Simulation summary

Task: estimate the r²SCAN-D4//ωB97X-D3(BJ) result for the gas-phase formation of RhH2Cl and SiH3Cl from RhHCl2 and SiH4 via ligand exchange (remark: not checked against measurements).
Answer: Δ‡H at 298 K (triplet PES, referenced to separated reactants) 47.8 kJ mol⁻¹